Calculated properties

compound	symmetry	case	theory	remark	result
rhombohedral Ga3AlO6	#146	uniaxial strain ∥ [1-100]: +2.4%	MACE-MPA-0+D3(BJ) (machine-learned potential)	-	strain-induced change in total energy 4.818 meV atom⁻¹; axial stress under uniaxial loading (tensile positive) 6.654 GPa
trigonal Cd2STe	#156	-0.75% biaxial strain parallel to (0001)	DFT-PBEsol	-	strain-induced change in total energy 0.947 meV atom⁻¹; direction-averaged in-plane stress σ_ip (positive for tension) -0.602 GPa
monoclinic GeSi3	#10	(001) plane strained biaxially by +2.4%, remaining dimensions unchanged	DFT-PBEsol	-	strain-induced change in total energy 15.26 meV atom⁻¹; direction-averaged in-plane stress σ_ip (positive for tension) 4.739 GPa
tetragonal Li4AsH	#88	uniaxial strain ∥ [001]: -0.75%	PET-MAD-S 1.6+D3(BJ) (machine-learned potential)	-	strain-induced change in total energy 0.188 meV atom⁻¹; axial stress under uniaxial loading (tensile positive) -0.526 GPa
trigonal In3GaSe4	#156	uniaxial strain ∥ [1-100]: -1%	PBE+D3(BJ)	-	strain-induced change in total energy 0.491 meV atom⁻¹; axial stress under uniaxial loading (tensile positive) -0.576 GPa
Ge2SSe	-	sheet, +0.5% biaxial strain in its plane	rev-vdW-DF2	-	strain-induced change in total energy 0.326 meV atom⁻¹; mean normal membrane stress (tension positive) 0.286 N/m
rhombohedral In2GaAlP4	#160	+2.4% [11-20] uniaxial strain, lateral dimensions fixed	GFN1-xTB (tight binding)	-	strain-induced change in total energy 4.655 meV atom⁻¹; axial stress under uniaxial loading (tensile positive) 2.573 GPa
Ag2PdO2	Immm	+1.5% shear strain between [010] and [001]	PET-MAD-S 1.6 (machine-learned potential)	-	strain-induced change in total energy 0.100 meV atom⁻¹; shear component of the stress tensor 0.142 GPa
cubic NaTaO3	#221	(001) plane strained biaxially by +3%, remaining dimensions unchanged	DFT (LDA)	-	strain-induced change in total energy 34.76 meV atom⁻¹; direction-averaged in-plane stress σ_ip (positive for tension) 14.54 GPa
PtNi4	R-3m	+2% biaxial strain in the (0001) plane	DFT-PBE	doubtful	strain-induced change in total energy 11.53 meV atom⁻¹
tetragonal SrCaHf2O6	#121	-2.4% biaxial strain parallel to (001)	DFT (LDA)	-	strain-induced change in total energy 16.04 meV atom⁻¹; direction-averaged in-plane stress σ_ip (positive for tension) -8.762 GPa
orthorhombic FeNiB2	#26	+1.6% [010] uniaxial strain, lateral dimensions fixed	DFT-PBEsol	-	strain-induced change in total energy 3.138 meV atom⁻¹; axial stress under uniaxial loading (tensile positive) 8.031 GPa
wurtzite ZnO	P63mc	+1.5% biaxial strain in the (0001) plane	WC	-	strain-induced change in total energy 2.600 meV atom⁻¹; direction-averaged in-plane stress σ_ip (positive for tension) 2.530 GPa
cubic AlN	#216	+2.4% [111] uniaxial strain, lateral dimensions fixed	MEAM (force field)	-	strain-induced change in total energy 6.675 meV atom⁻¹; axial stress under uniaxial loading (tensile positive) 8.426 GPa
orthorhombic CsRbPdIBr5	#44	[010]–[100] shear strain: +3%	PET-OMat-S (machine-learned potential)	-	strain-induced change in total energy 0.458 meV atom⁻¹; shear component of the stress tensor 0.133 GPa
tetragonal PbTiO3	-	(110) plane strained biaxially by -1.5%, remaining dimensions unchanged	DFT-PBEsol	-	strain-induced change in total energy 5.027 meV atom⁻¹; direction-averaged in-plane stress σ_ip (positive for tension) -3.977 GPa